Calculated properties

Crystal; Symmetry; System; Functional; Remark; Result; experiment
Cr1 O4 Ta1; P-42_1m, tetragonal; -; r2SCAN+U; -; heat of formation -2.88 eV atom⁻¹; -
wurtzite ZnS; P63mc; temperature: 300; HSE06; -; "κph at 300 K along the most thermally conductive direction, from the BTE at the HSE06 level 36.64 W/m-K; average lattice thermal conductivity without isotope scattering at 300 K from the Boltzmann transport equation using HSE06 39.23 W/m-K; four-phonon scattering rate normalized to the total rate for heat-carrying phonons at 300 K (BTE at the HSE06 level) 20.2 %; phonon MFP at 50% of cumulative κL at 300 K from the HSE06 Boltzmann transport equation 389.3 nm; κ_lat (a axis, 300 K, HSE06 BTE) 35.60 W/m-K; BTE-calculated LTC along the b axis at 300 K using HSE06 35.60 W/m-K"; ZnS (wurtzite, P63mc): thermal conductivity = 27 W/(m K) (in the basal plane)
LiAg2SbO4; P2/m; temperature: 300, grain: 50; r2SCAN; -; "c-axis lattice thermal conductivity at 300 K from the Boltzmann transport equation with r2SCAN 11.14 W/m-K; fraction of bulk lattice thermal conductivity retained at a grain size of 50 nm at 300 K (r2SCAN) 56 %"; -
Pt2 Te2 Zn1; R-3m, rhombohedral; -; r2SCAN+D4; -; heat of formation -0.31 eV atom⁻¹; -
Ba16 Ga7 Nb8 O48 Sc1; Fm-3m, cubic; -; r2SCAN; -; magnetization M 0.00 μB/atom; -
Cd2 Hf1 O4; Pnma, orthorhombic; -; an independent-particle absorption spectrum (r2SCAN, shifted to HSE06's gap); -; "real part of the refractive index at 589 nm (provided the direct gap exceeds the photon energy) 2.15; calculated absorption onset offset E_onset − Eg 0.83 eV; birefringence (λ = 589 nm) 0.076; real part of the complex refractive index at 589 nm 2.15"; -
Cd3Zn5Br16; C2; -; r2SCAN+rVV10; -; heat of formation -0.99 eV atom⁻¹; -
ilmenite-type ZnSnO3; R-3; -; r2SCAN; -; bulk modulus B0 170 GPa; -
orthorhombic CsMgH3; -; -; r2SCAN; -; heat of formation -0.34 eV atom⁻¹; -
Ni2 Sb1 Te2; P6_3/mmc, hexagonal; -; r2SCAN+rVV10; -; "density ρ 7.88 g/cc; energy above the convex hull of competing phases -29 meV per atom; E_coh 3.81 eV atom⁻¹; DOS(EF) 0.43 per eV per atom"; -
Al3 Fe2 N10 Ti5; P3m1, trigonal; -; r2SCAN; -; mean atomic volume 10.0 Å3/atom; -
Ba1 Ca2 O3; P-3m1, trigonal; -; r2SCAN; -; "κ_lat along the a axis at 300 K from the phonon Boltzmann equation in r2SCAN 4.32 W/m-K; lattice thermal cond. κ_latt ∥ b (T = 300 K, r2SCAN, Boltzmann eq.) 4.32 W/m-K; c-axis lattice thermal conductivity at 300 K from the Boltzmann transport equation with r2SCAN 3.28 W/m-K; phonon mean-free-path at a normalised accumulated thermal conductivity of 0.5 at 300 K (Peierls–Boltzmann equation, r²SCAN) 9.5 nm; direction-averaged phonon thermal conductivity of the isotopically pure crystal at 300 K from the Boltzmann transport equation with r2SCAN 3.99 W/m-K; proportion of heat-carrying phonon scattering due to four-phonon interactions in an r2SCAN BTE calculation at 300 K 9.8 %"; -
Ge1 O4 Sn3(10-10) slab; R3, rhombohedral; -; r2SCAN+rVV10; -; surface energy 0.64 J/m2; -
Ga5 In1 N6; P-4m2, tetragonal; -; HSE06; -; mean atomic volume 12.0 Å3/atom; -
In2 O1; P-3m1, trigonal; -; r2SCAN+rVV10; -; magnetization M 0.00 μB/atom; -
Al1 Fe1 N2; P-4m2, tetragonal; -; r2SCAN; -; "phonon mean-free-path at a normalised accumulated thermal conductivity of 0.5 at 300 K (Peierls–Boltzmann equation, r²SCAN) 195.4 nm; proportion of heat-carrying phonon scattering due to four-phonon interactions in an r2SCAN BTE calculation at 300 K 7.8 %"; -
Ac2Cu2O5; Ima2; -; r2SCAN+U; without scattering by spins; "κL along a at 300 K (BTE, r2SCAN+U) 2.11 W/m-K; b-axis κL at 300 K from the phonon BTE with r2SCAN+U 2.42 W/m-K; κL along c at 300 K (r2SCAN+U, phonon BTE) 2.57 W/m-K; r2SCAN+U Boltzmann-transport lattice thermal conductivity κl along the highest-κ direction at 300 K 2.57 W/m-K; average lattice thermal conductivity of the isotopically pure crystal at 300 K (BTE, r2SCAN+U) 2.37 W/m-K"; -
Ni5O8; P63mc; -; r2SCAN+U; -; calculated Eg 0.85 eV; -
Cr1 Ni1 O4; Cmcm, orthorhombic; -; r2SCAN; -; heat of formation -1.65 eV atom⁻¹; -
LiMg4Au3Al4O12; C2/m; -; HSE06; -; calculated Eg 2.24 eV; -
CoHfTe; F-43m; -; r2SCAN; -; magnetization M 0.00 μB/atom; -
W2B; I4/mcm; (103) surface; r2SCAN; -; E_vac − EF 4.67 eV; -
Pd3Ag2Zn; P4/mmm; -; r2SCAN; -; "density ρ 10.82 g/cc; energy above the convex hull of competing phases 8 meV per atom; E_coh 3.51 eV atom⁻¹; DOS(EF) 0.29 per eV per atom"; -
B3 Ca4 Ho1 O10; Cm, monoclinic; -; HSE06; 4f levels left out; calculated Eg 6.24 eV; -
CaC6; R-3m; -; anisotropic Eliashberg theory in r2SCAN; -; superconducting transition temperature from anisotropic Eliashberg theory in r2SCAN, including any correction for spin-orbit coupling 14.6 K; -
Pt1 S1 Si1; R3, rhombohedral; -; r2SCAN+rVV10; -; heat of formation -0.82 eV atom⁻¹; -
TlBa6Ag3Te14; P63/mcm; -; r2SCAN+rVV10; -; "density ρ 6.31 g/cc; energy above the convex hull of competing phases -22 meV per atom; E_coh 3.66 eV atom⁻¹"; -
MgB4; Pnma; -; r2SCAN with the gap of HSE06, with independent particles; -; n_max at 1550 nm 3.53; -
Al1 Cr2 Nb3 O12; P2/c, monoclinic; -; r2SCAN; -; "maximum magnetic moment on an individual atom 2.39 μ_B; μ_0M_s 0.00 T; lowest energy among non-FM spin configurations, referenced to FM -2 meV per magnetic atom"; -
I8 In4 La1 Rb1; P1, triclinic; -; r2SCAN+rVV10; -; "largest longitudinal-mode acousto-optic figure of merit 419.51 10⁻¹⁵ s³/kg; maximum Brillouin figure of merit n⁷p²/(ρv) 3522 10⁻⁹ m² s/kg; dn_avg/dP 102.63 10⁻³ per GPa"; -
Ga2 Nb1 V1 Zn4; P4/mmm, tetragonal; spin-orbit: if heavy; r2SCAN; -; r2SCAN square-wire resistivity ρ (w = 8 nm, T = 300 K, any SOC correction included) 28.6 μΩ·cm; -
CoBiSb2; Immm; -; HSE06; -; calculated minimum direct energy gap 0.24 eV; -